[PET-MAD-S 1.6 (machine-learned potential)] SrN6 (Fddd): lowest zone-center optical phonon frequency (negative if imaginary) = 49.68 cm-1
[DFT (r2SCAN)] Ba2NF (R-3m): lowest zone-center optical phonon frequency (negative if imaginary) = 53.99 cm-1
[DFT (r2SCAN)] CsKSbF6 (P3m1): lowest zone-center optical phonon frequency (negative if imaginary) = 47.72 cm-1
[MACE-MPA-0 (machine-learned potential)] CuHg2AlS4 (I-42m): lowest zone-center optical phonon frequency (negative if imaginary) = 41.46 cm-1